{"formula": "orthorhombic Ag₂GeS₃(110) with a trigonal PtS₂(0001) overlayer, lattice match 2", "xc": "r2SCAN+rVV10", "ideal work of separation [J/m^2]": 0.270, "shortest interatomic distance across the interface [Å]": 3.34, "interface dipole potential [eV]": 0.199}
{"formula": "orthorhombic SrHfO₃(101) with a cubic Ir(100) overlayer", "xc": "r2SCAN+rVV10", "remark": "this method failed a lab check: work of separation", "ideal work of separation [J/m^2]": 1.96}
{"formula": "tetragonal MoO₂(101) with a tetragonal TaO₂(100) overlayer", "xc": "r2SCAN+rVV10", "ideal work of separation [J/m^2]": 3.44, "shortest interatomic distance across the interface [Å]": 1.97}
{"formula": "chalcopyrite AgGaTe₂(101) with a trigonal MgCl₂(0001) overlayer", "xc": "r2SCAN+rVV10", "ideal work of separation [J/m^2]": 0.137, "shortest interatomic distance across the interface [Å]": 3.53, "interface dipole potential [eV]": -0.0656}